Computed values

When an F atom (bonded to B; accepting an H bond from O; one of 3 alike) of intact adsorbed BF3 on a-Al2O3 with OH coverage of 7.2 nm⁻² (surface coverage 0.90 nm⁻²) is calculated with r²SCAN ΔSCF on r²SCAN+rVV10 geometries (remark: not checked against measurements; one small patch, and a learned potential made the glass; the surface is metastable, as it has a lower form; a bond of the surface opens), the ΔBE(F 1s) vs. F bonded to B in BF3(g) is -3.46 eV, the F 1s binding-energy shift excluding final-state relaxation, relative to F bound to B in gaseous BF3 is -2.01 eV and the final-state effect on the F 1s core-electron binding energy shift from F bonded to B in gaseous BF3 is -1.45 eV.
When an F atom (bonded to 3 Co of the surface; one of 2 alike) of reacted SF6 (split into F4S (on Co) and 2 × F (on Co)) on Co(0001) (clean surface) (surface coverage 1.19 nm⁻²) is calculated with PBEsol ΔSCF on r²SCAN+rVV10 geometries (remark: not checked against measurements; other products may be lower), the F 1s binding energy shift relative to F bonded to S in gas-phase SF6 (work function of the adsorbate-free surface added) is -5.82 eV.
When an F atom (in F3Si; bonded to Si; one of 3 alike) of reacted SiF4 (split into CH3F3Si (with CH3 from the slab, with no bond to the surface) and F (on Si)) on trimethylsilylated α-cristobalite SiO2(101) (2.4 OSiMe3/nm², 2.4 OH/nm²) (surface coverage 0.61 nm⁻²) is calculated with r²SCAN ΔSCF on r²SCAN+rVV10 geometries (remark: not checked against measurements; one of several forms of this termination; other products may be lower), the ΔBE(F 1s) vs. F bonded to Si in SiF4(g) is -2.29 eV, the F 1s binding-energy shift excluding final-state relaxation, relative to F bound to Si in gaseous SiF4 is -1.19 eV and the final-state effect on the F 1s core-electron binding energy shift from F bonded to Si in gaseous SiF4 is -1.10 eV.
When an F atom (bonded to W; one of 4 alike) of intact adsorbed WF6 on Mo(110), with half a layer of O in threefold hollows (2×1) (coverage 0.89 per nm²) is calculated with r²SCAN ΔSCF on r²SCAN+rVV10 geometries (remark: not checked against measurements), the F 1s binding energy shift relative to F bonded to W in gas-phase WF6 (work function of the adsorbate-free surface added) is -3.98 eV, the initial-state contribution to the fluorine 1s chemical shift from fluorine bonded to tungsten in WF6 vapour, corrected by adding the adsorbate-free substrate's work function is -1.26 eV and the F 1s core-level shift minus its initial-state part, both relative to F bonded to W in gas-phase WF6 and with the adsorbate-free surface work function added is -2.72 eV.
We ran r²SCAN ΔSCF on F_O-V_Mg in MgO [Fm-3m] (charge -1, atom: F with 5 Mg at 2.06 to 2.18 Å, part of the defect) (remark: such values missed their lab check, which had only other elements) and found that its F 1s XPS chemical shift vs. F on the O site (q = +1) is -1.26 eV, its initial-state F 1s binding-energy shift with respect to the F_O defect with charge +1 is -1.39 eV and its core-hole screening contribution to the F 1s binding-energy shift with respect to substitutional F_O with charge +1 is 0.13 eV.
We ran HSE06 ΔSCF on r²SCAN+rVV10 geometries on an F atom (bonded to Hf; accepting an H bond from O) of intact adsorbed HfF4 on a-HfO2 with OH coverage of 6.7 nm⁻² (surface coverage 0.84 nm⁻²) (remark: not checked against measurements; one small patch, and a learned potential made the glass) and found that its ΔBE(F 1s) vs. F bonded to Hf in HfF4(g) is -3.35 eV.
When an F atom (in F3Si; bonded to Si; one of 3 alike) of reacted SiF4 (split into F3Si (on Co) and F (on Si)) on uncovered (111) face of CoSi2 with a terminal silicon–cobalt–silicon trilayer (surface coverage 0.91 nm⁻²) is calculated with r²SCAN ΔSCF on r²SCAN+rVV10 geometries (remark: not checked against measurements; other products may be lower), the F 1s binding energy shift relative to F bonded to Si in gas-phase SiF4 (work function of the adsorbate-free surface added) is -4.22 eV, the initial-state contribution to the fluorine 1s chemical shift from fluorine bonded to silicon in SiF4 vapour, corrected by adding the adsorbate-free substrate's work function is -1.43 eV and the F 1s core-level shift minus its initial-state part, both relative to F bonded to Si in gas-phase SiF4 and with the adsorbate-free surface work function added is -2.79 eV.
When an F atom (in C2F3O2; bonded to C; one of 2 alike) of reacted CF3COOH (split into C2F3O2 (on Zr) and H (on O)) on ZrO2(-111) (monoclinic, hydroxylated, bridging OH at 4.5 nm⁻²) (surface coverage 0.75 nm⁻²) is calculated with HSE06 ΔSCF on r²SCAN+rVV10 geometries (remark: not checked against measurements; other products may be lower), the ΔBE(F 1s) vs. F bonded to C in CF3COOH(g) is -1.05 eV.
We ran r²SCAN ΔSCF on r²SCAN+rVV10 geometries on an F atom (in C2HF3O2; bonded to C; one of 3 alike) of reacted CF3COOH (inserted into a surface Si-Si bond) on (2×1)-reconstructed Si(100) surface with each dimer atom capped by one Cl (surface coverage 0.85 nm⁻²) (remark: not checked against measurements; other products may be lower) and found that its ΔBE(F 1s) vs. F bonded to C in CF3COOH(g) is -1.44 eV, its F 1s binding-energy shift excluding final-state relaxation, relative to F bound to C in gaseous CF3COOH is 0.28 eV and its final-state effect on the F 1s core-electron binding energy shift from F bonded to C in gaseous CF3COOH is -1.72 eV.
When an F atom (in CHF3, which has no bond to the surface; bonded to C; one of 3 alike) of reacted CF3 (turned into CHF3 (with H from the slab, with no bond to the surface)) on Ru(0001) slab with H adatoms in threefold fcc sites at full monolayer coverage (surface coverage 0.99 nm⁻²) is calculated with PBEsol ΔSCF on r²SCAN+rVV10 geometries (remark: not checked against measurements; other products may be lower), the F 1s binding energy shift relative to F bonded to H in gas-phase HF (work function of the adsorbate-free surface added) is -1.76 eV.
When an F atom (bonded to Ir of the surface; one of 2 alike) of reacted SF4 (split into F2OS (with O from the slab, on Ir) and 2 × F (on Ir)) on Ir(111), with a quarter layer of O in fcc hollows (2×2) (coverage 0.98 per nm²) is calculated with RPBE ΔSCF on r²SCAN+rVV10 geometries (remark: not checked against measurements; other products may be lower), the core-level shift (CLS) of F 1s, after addition of the surface's pre-adsorption work function, with respect to the mean over the distinct F atoms bound to S in the free SF4 molecule is -6.29 eV.
We ran PBEsol ΔSCF on r²SCAN+rVV10 geometries on an F atom (bonded to Ti) of intact adsorbed TiF4 on bare NiAl(110) surface (surface coverage 1.08 nm⁻²) (remark: not checked against measurements) and found that its F 1s binding energy shift relative to F bonded to Ti in gas-phase TiF4 (work function of the adsorbate-free surface added) is -3.70 eV.
When an F atom (bonded to Al of the surface) of reacted SF4 (split into FS (on Ru), F (on Al) and 2 × F (on Al and Ru)) on bare RuAl(110) surface (surface coverage 1.00 nm⁻²) is calculated with r²SCAN ΔSCF on r²SCAN+rVV10 geometries (remark: not checked against measurements; other products may be lower), the core-level shift (CLS) of F 1s, after addition of the surface's pre-adsorption work function, with respect to the mean over the distinct F atoms bound to S in the free SF4 molecule is -5.18 eV, the initial-state part of the F 1s shift (relative to F bonded to S in gaseous SF4, the mean over its unlike such atoms, after adding the adsorbate-free surface's work function) is -1.78 eV and the final-state (screening) part of the F 1s shift (relative to F bonded to S in gaseous SF4, the mean over its unlike such atoms, after adding the adsorbate-free surface's work function) is -3.40 eV.
When an F atom (in CF2; bonded to C; one of 2 alike) of reacted CF2 (inserted into a surface Ge-Si bond) on H-terminated Si0.5Ge0.5(100)-(2×1) (one H per dimer atom) (surface coverage 0.82 nm⁻²) is calculated with r²SCAN ΔSCF on r²SCAN+rVV10 geometries (remark: not checked against measurements; one random arrangement of the alloy; other products may be lower), the ΔBE(F 1s) vs. F bonded to C in CF2(g) is -4.76 eV, the F 1s binding-energy shift excluding final-state relaxation, relative to F bound to C in gaseous CF2 is -1.94 eV and the final-state effect on the F 1s core-electron binding energy shift from F bonded to C in gaseous CF2 is -2.82 eV.
We ran PBEsol ΔSCF on r²SCAN geometries on F_i-O_i in 4H-SiC (4H polytype, charge +1, on the C site with 4 Si at 1.88 to 1.90 Å, atom: F with 1 C at 1.46 Å and 1 Si at 1.92 Å, part of the defect) (remark: such values missed their lab check, which had only other elements) and found that its F 1s XPS chemical shift vs. F on the C site (q = +1) is 0.17 eV.
We ran r²SCAN ΔSCF on r²SCAN+rVV10 geometries on an F atom (bonded to C; F-C 1.35 Å; one of 5 alike) of intact adsorbed hexafluorobutadiene on bare amorphous InGaZnO4 (coverage 0.86 per nm²) (remark: not checked against measurements; one small patch, and a learned potential made the glass; a bond of the surface opens) and found that its ΔEb(F 1s) relative to the C-bound F site in an isolated C4F6 molecule (1.31 Å from its non-H neighbor) is -2.27 eV, its initial-state part of the F 1s shift (relative to F bonded to C in gaseous C4F6, 1.31 Å from its heavy neighbour) is -1.08 eV and its final-state (screening) part of the F 1s shift (relative to F bonded to C in gaseous C4F6, 1.31 Å from its heavy neighbour) is -1.19 eV.
We ran PBEsol ΔSCF on r²SCAN+rVV10 geometries on an F atom (bonded to Hf) of intact adsorbed HfF4 on O-terminated TiN(111) (1 ML of O on the sites of the next N layer, with H on one third of the O atoms) (surface coverage 1.08 nm⁻²) (remark: not checked against measurements; an idealized termination; the hole is probably overscreened in this small cell; a charge-transfer final state, so the main line may lie higher) and found that its F 1s binding energy shift relative to F bonded to Hf in gas-phase HfF4 (work function of the adsorbate-free surface added) is -3.78 eV.
We ran r²SCAN ΔSCF on Mg_Ga-F_i in wurtzite GaN (charge -2, atom: F with 1 Mg at 1.88 Å, 2 Ga at 1.99 Å and 6 N at 2.34 to 2.45 Å, part of the defect) (remark: such values missed their lab check, which had only other elements) and found that its F 1s XPS chemical shift vs. F on the N site (q = +2) is -4.04 eV, its initial-state F 1s binding-energy shift with respect to the F_N defect with charge +2 is -4.83 eV and its core-hole screening contribution to the F 1s binding-energy shift with respect to substitutional F_N with charge +2 is 0.79 eV.
When an F atom (bonded to W, and to Si of the surface; F-W 2.25 Å, F-surface Si 1.68 Å) of intact adsorbed WF6 on bare Pnma-NiSi(010) (shortest cell edge along b) (surface coverage 0.89 nm⁻²) is calculated with r²SCAN ΔSCF on r²SCAN+rVV10 geometries (remark: not checked against measurements; the thin slab distorts; the surface is metastable, as it has a lower form; partly dissociated, with a bond stretched by over 18%; at best metastable, as a reacted form is lower), the F 1s binding energy shift relative to F bonded to W in gas-phase WF6 (work function of the adsorbate-free surface added) is -2.64 eV, the initial-state contribution to the fluorine 1s chemical shift from fluorine bonded to tungsten in WF6 vapour, corrected by adding the adsorbate-free substrate's work function is -0.32 eV and the F 1s core-level shift minus its initial-state part, both relative to F bonded to W in gas-phase WF6 and with the adsorbate-free surface work function added is -2.32 eV.
We ran PBEsol ΔSCF on r²SCAN+rVV10 geometries on an F atom (bonded to W; F-W 1.90 Å) of intact adsorbed WF6 on bare C54-TiSi2(001) (coverage 0.64 per nm²) (remark: not checked against measurements; the thin slab distorts; the surface is metastable, as it has a lower form; at best metastable, as a reacted form is lower) and found that its F 1s binding energy shift relative to F bonded to W in gas-phase WF6 (work function of the adsorbate-free surface added) is -6.48 eV.
When an F atom (bonded to Si; F-Si 1.59 Å; one of 2 alike) of intact adsorbed SiF4 on (0001) surface of β-Si3N4 with NH2 and NH coverages of 6.0 and 6.0 nm⁻² (surface coverage 0.67 nm⁻²) is calculated with PBEsol ΔSCF on r²SCAN+rVV10 geometries (remark: not checked against measurements), the ΔBE(F 1s) vs. F bonded to Si in SiF4(g) is -4.12 eV.
When C on Ge's site next to interstitial F in diamond-cubic Ge [Fd-3m] (at the measured lattice, charge -1, atom: F with 4 Ge at 2.11 to 2.58 Å and 1 C at 2.67 Å, part of the defect) is calculated with PBEsol ΔSCF on r²SCAN geometries (remark: such values missed their lab check, which had only other elements; one k-point can split like atoms by about 0.3 eV), the F 1s BE shift referenced to the F_i defect with charge -1 is 0.77 eV.